Computed values

CaMgPd (P-62m); DFT-r2SCAN; mean Bader basin volume (Ca): 14.7 Å³; mean Bader basin volume (Mg): 9.6 Å³; mean Bader basin volume (Pd): 42.6 Å³
Ta<sub>2</sub>W<sub>2</sub>Ru (I4/mmm); DFT-r2SCAN; mean Bader basin volume (Ta): 14.0 Å³; mean Bader basin volume (W): 17.2 Å³; mean Bader basin volume (Ru): 18.6 Å³
Y<sub>2</sub>MoTe<sub>3</sub>O<sub>12</sub> (Pnma); r²SCAN+rVV10; mean Bader basin volume (Y): 11.9 Å³; mean Bader basin volume (Mo): 10.3 Å³; mean Bader basin volume (Te): 16.5 Å³; mean Bader basin volume (O): 13.9 Å³
Ti<sub>6</sub>NbBi (Amm2); DFT-r2SCAN; mean Bader basin volume (Ti): 15.1 Å³; mean Bader basin volume (Nb): 25.1 Å³; mean Bader basin volume (Bi): 30.0 Å³
La<sub>2</sub>RhIrIn<sub>4</sub> (Amm2); DFT-r2SCAN; mean Bader basin volume (La): 22.9 Å³; mean Bader basin volume (Rh): 23.0 Å³; mean Bader basin volume (Ir): 25.9 Å³; mean Bader basin volume (In): 22.9 Å³
ScIrAl (P-62m); DFT-r2SCAN; mean Bader basin volume (Sc): 10.6 Å³; mean Bader basin volume (Ir): 32.9 Å³; mean Bader basin volume (Al): 7.7 Å³
Ca2LaMn2O7 (Cmcm); r²SCAN+U; mean Bader basin volume (Ca): 11.9 Å³; mean Bader basin volume (La): 16.9 Å³; mean Bader basin volume (Mn): 6.8 Å³; mean Bader basin volume (O): 12.6 Å³
Y4AgAl3 (P4/mmm); DFT-r2SCAN; mean Bader basin volume (Y): 17.6 Å³; mean Bader basin volume (Ag): 29.5 Å³; mean Bader basin volume (Al): 29.5 Å³
C<sub>16</sub>H<sub>13</sub>IN<sub>2</sub>O (P-1); r²SCAN+rVV10; mean Bader basin volume (C): 9.9 Å³; mean Bader basin volume (H): 6.0 Å³; mean Bader basin volume (O): 14.9 Å³; mean Bader basin volume (N): 13.1 Å³; mean Bader basin volume (I): 46.8 Å³
Ce<sub>3</sub>FeInS<sub>7</sub> (P6<sub>3</sub>); DFT-r2SCAN; mean Bader basin volume (Ce): 20.1 Å³; mean Bader basin volume (Fe): 11.1 Å³; mean Bader basin volume (In): 17.2 Å³; mean Bader basin volume (S): 27.0 Å³
Ca<sub>2</sub>PtAlO<sub>6</sub> (P2<sub>1</sub>/c); DFT-r2SCAN; mean Bader basin volume (Ca): 10.9 Å³; mean Bader basin volume (Pt): 11.5 Å³; mean Bader basin volume (Al): 3.2 Å³; mean Bader basin volume (O): 11.9 Å³
Sc<sub>2</sub>Pd<sub>2</sub>Ag (P4/mbm); DFT-r2SCAN; mean Bader basin volume (Sc): 11.0 Å³; mean Bader basin volume (Pd): 23.4 Å³; mean Bader basin volume (Ag): 23.2 Å³
Ir<sub>2</sub>In<sub>3</sub> (P-3m1); DFT-r2SCAN; mean Bader basin volume (Ir): 22.3 Å³; mean Bader basin volume (In): 17.5 Å³
Rb<sub>3</sub>KHg<sub>2</sub>F<sub>9</sub> (P-3m1); DFT-r2SCAN; mean Bader basin volume (Rb): 28.5 Å³; mean Bader basin volume (K): 17.0 Å³; mean Bader basin volume (Hg): 16.4 Å³; mean Bader basin volume (F): 17.1 Å³
SrZnOTe (Cmc2<sub>1</sub>); DFT-r2SCAN; mean Bader basin volume (Sr): 19.2 Å³; mean Bader basin volume (Zn): 13.9 Å³; mean Bader basin volume (O): 16.3 Å³; mean Bader basin volume (Te): 45.5 Å³
Rb<sub>5</sub>AuF<sub>8</sub> (I-4); DFT-r2SCAN; mean Bader basin volume (Rb): 25.5 Å³; mean Bader basin volume (Au): 18.2 Å³; mean Bader basin volume (F): 16.5 Å³
LaNb<sub>2</sub>N<sub>3</sub> (Immm); DFT-r2SCAN; mean Bader basin volume (La): 17.8 Å³; mean Bader basin volume (Nb): 12.6 Å³; mean Bader basin volume (N): 12.0 Å³
YTaN2 (Pnma); DFT-r2SCAN; mean Bader basin volume (Y): 12.3 Å³; mean Bader basin volume (Ta): 13.1 Å³; mean Bader basin volume (N): 12.4 Å³
Pd<sub>2</sub>AuZn<sub>4</sub> (I4/mmm); DFT-r2SCAN; mean Bader basin volume (Pd): 18.3 Å³; mean Bader basin volume (Au): 20.7 Å³; mean Bader basin volume (Zn): 13.3 Å³
VPt<sub>12</sub>Al<sub>3</sub> (P4/mmm); DFT-r2SCAN; mean Bader basin volume (V): 9.0 Å³; mean Bader basin volume (Pt): 17.6 Å³; mean Bader basin volume (Al): 5.2 Å³
Li3Cr3GeO8 (R-3m); r²SCAN+U; mean Bader basin volume (Li): 3.0 Å³; mean Bader basin volume (Cr): 7.7 Å³; mean Bader basin volume (Ge): 5.9 Å³; mean Bader basin volume (O): 12.8 Å³
TlGeI2Br (I4cm); r²SCAN+rVV10; mean Bader basin volume (Tl): 36.7 Å³; mean Bader basin volume (Ge): 18.2 Å³; mean Bader basin volume (I): 44.9 Å³; mean Bader basin volume (Br): 38.5 Å³
PdAu<sub>3</sub>Bi<sub>4</sub> (Pmm2); DFT-r2SCAN; mean Bader basin volume (Pd): 19.8 Å³; mean Bader basin volume (Au): 23.2 Å³; mean Bader basin volume (Bi): 24.9 Å³
Cu<sub>2</sub>In (Fd-3m); DFT-r2SCAN; mean Bader basin volume (Cu): 13.1 Å³; mean Bader basin volume (In): 17.7 Å³
Sc<sub>2</sub>AgGa<sub>3</sub> (Pmm2); DFT-r2SCAN; mean Bader basin volume (Sc): 12.1 Å³; mean Bader basin volume (Ag): 22.3 Å³; mean Bader basin volume (Ga): 20.5 Å³
La2RhPd3Ge4 (P-4m2); DFT-r2SCAN; mean Bader basin volume (La): 21.4 Å³; mean Bader basin volume (Rh): 20.0 Å³; mean Bader basin volume (Pd): 20.0 Å³; mean Bader basin volume (Ge): 17.4 Å³
VNiRh<sub>2</sub> (P4/mmm); DFT-r2SCAN; mean Bader basin volume (V): 9.1 Å³; mean Bader basin volume (Ni): 11.1 Å³; mean Bader basin volume (Rh): 15.3 Å³
C<sub>22</sub>H<sub>28</sub>Cl<sub>6</sub>O<sub>2</sub>Sn<sub>2</sub> (P-1); r²SCAN+rVV10; mean Bader basin volume (Sn): 15.6 Å³; mean Bader basin volume (H): 6.4 Å³; mean Bader basin volume (C): 9.8 Å³; mean Bader basin volume (O): 11.9 Å³; mean Bader basin volume (Cl): 33.2 Å³
ZrNbAl<sub>2</sub> (Pnma); DFT-r2SCAN; mean Bader basin volume (Zr): 16.4 Å³; mean Bader basin volume (Nb): 20.2 Å³; mean Bader basin volume (Al): 18.5 Å³
SrScSi (P4/nmm); DFT-r2SCAN; mean Bader basin volume (Sr): 22.6 Å³; mean Bader basin volume (Sc): 14.2 Å³; mean Bader basin volume (Si): 44.9 Å³
BiCuPdTe<sub>3</sub> (P2<sub>1</sub>2<sub>1</sub>2<sub>1</sub>); r²SCAN+rVV10; mean Bader basin volume (Bi): 28.3 Å³; mean Bader basin volume (Cu): 16.1 Å³; mean Bader basin volume (Pd): 20.9 Å³; mean Bader basin volume (Te): 31.9 Å³
V<sub>3</sub>B<sub>3</sub>C (Cmcm); DFT-r2SCAN; mean Bader basin volume (V): 8.1 Å³; mean Bader basin volume (B): 8.2 Å³; mean Bader basin volume (C): 10.7 Å³